DFT results

- PdNiGe [P21/m]: BEEF-vdW electronic density of states near the Fermi level (within about 0.4 eV) 0.239 states/eV per atom